Simulation summary

Formula & Symmetry & System & Functional & Remark & Result \\
\hline
FeSbAs (1 0 0) & Pmn2$_{1}$, No. 31 & 6.0 Å thin film & DFT-PBEsol & doubtful & density of states within about 0.2 eV of the Fermi energy 0.903 states/eV per atom \\
aluminum oxychloride & Pmmn, No. 59 & ultrathin sheet, thickness 1 layer & DFT (LDA) & - & cleavage energy 0.2 J/m^2 \\